DFT results

With r²SCAN+SOC, we obtain for monoclinic HfSc₅Ru₈In₂ (P2/m) (remark: doubtful: it includes the strain energy of another functional's geometry) a formation energy of -0.52 eV/atom.

With B1WC, we obtain for tetragonal CsCl₂ (I4/mmm) a calculated widest gap near the Fermi level of 4.128 eV and a calculated gap between filled and empty levels of 4.128 eV.